Calculated properties

## CoSc2Si2 (space group P4/mbm), point defect V_Sc×, supercell of 30 atoms
WC results
DOS within ~0.4 eV of EF: 0.716 states/eV per atom

## Ca2SnO4 (space group Pbam), Zn substituting for Sn, 1 in 4
AK13 results
net spin magnetization integrated over the cell: 2 μB
largest local magnetic moment (spin contribution): 0.276 μB

## InGaB2As4 (space group P1)
r2SCAN results
unit-cell parameter a: 3.716 Å
unit-cell edge length b: 6.451 Å
unit cell dimension c: 6.689 Å

## Al2TeSSe (space group Cc)
HSE06 results
theoretical energy band gap: 3.3 eV

## Mg3YZn3 (space group P63/m), (0001) surface, 9.1 Å film
r2SCAN results
work function φ: 3.7 eV

## Al5Mn (space group P2_1/m), point defect Sn_Al (site 4 of 4), 1/30 substitution
r2SCAN+SOC results
DOS within ~0.4 eV of EF: 0.454 states/eV per atom

## GaPd2RhSc4(10-10) (space group R-3m), 6.7 Å slab
PBEsol results
DOS within ~0.2 eV of EF: 0.781 states/eV per atom

## L12 InPt3 (space group Pm-3m), point defect Bi_Pt, dopant: Bi, 4.17%
r2SCAN results
unit-cell parameter a: 4.042 Å
⟨d⟩ from the doped site to its 12 NNs: 2.917 Å
lattice volume change on a per-atom basis: 2.110 %

## MgMnAu2, (110) film, about 9 Å thick
N12 results
DOS within ~0.2 eV of EF: 0.586 states/eV per atom
DOS spin polarization near EF: -38.64 %
largest local magnetic moment (spin contribution): 3.783 μB

## cubic niobium-tin, point defect Na_Nb, 1/24 substitution
r2SCAN results
DOS within ~0.4 eV of EF: 0.934 states/eV per atom

## In2AgNi(100) (space group Imm2), 8.8 Å slab
HSE06 results
theoretical energy band gap: 0.0 eV

## BiYO2I2 (space group P4mm), isolated sheet, 1L
r2SCAN+D3(BJ) results
ΔHf: -2.1 eV atom⁻¹

## Al5Ir4Ta (space group P4/mmm), point defect Ga_Al (site 2 of 3), 1/20 substitution
PBEsol results
DOS within ~0.4 eV of EF: 0.272 states/eV per atom

## Au2ZnAl2 (space group Pmmn), (010) surface, 10.8 Å film
HSE06 results
work function φ: 4.6 eV

## VTiC (space group I-42d)
PBEsol results
ΔHf: -0.6 eV atom⁻¹

## zinc metagermanate(001) (space group Pnma), 10.0 Å slab
r2SCAN+rVV10 results
surface energy per unit area: 1.7 J m-2

## SnSi2 (space group P2/m), point defect Al_Si (site 2 of 4), 1/16 substitution
GAM results
remark: doubtful: it includes the strain energy of another functional's geometry
substitutional energy: 0.9 eV

## In3Co2 (space group P-3m1)
r2SCAN results
unit-cell parameter a: 4.400 Å
unit cell dimension c: 5.315 Å

## Ga4Al4NP7 (space group Cm), neutral P vacancy (site 3 of 7), 32-atom cell, from the pure elements
MACE-MPA-0 (machine-learned potential) results
formation energy E_f: 2.9 eV

## InYSe2 (space group R3m)
LDA results
directional harmonic mean hole mass ⟨1/mh*⟩⁻¹: 0.226 m_0

## Al2In3N3P2(010) (space group Cm), 5.4 Å slab
r2SCAN results
surface energy per unit area: 1.1 J m-2

## chalcopyrite copper gallium diselenide
TPSSh results
theoretical largest energy gap near the Fermi level: 0.982 eV
theoretical electronic gap between occupied and empty levels: 0.982 eV
lab value: band gap = 1.7 eV (chalcopyrite, direct)

## Zn3MgSe3Te(11-20) (space group P3m1), 10.3 Å slab
HSE06 results
ionisation energy: 5.9 eV

## IrCo14Ni (space group P4/mmm)
r2SCAN+rVV10 results
DOS within ~0.4 eV of EF: 0.805 states/eV per atom
DOS spin polarization near EF: -65.44 %
largest local magnetic moment (spin contribution): 2.004 μB